Calculated properties

1. Ta-Nb compound TaNb$_{6}$ (I4/mmm, tetragonal), neutral tantalum antisite on the niobium site (site 2 of 3), calculated in a cell of 35 atoms: HISS electronic density of states near the Fermi level (within about 0.4 eV) 1.144 states/eV per atom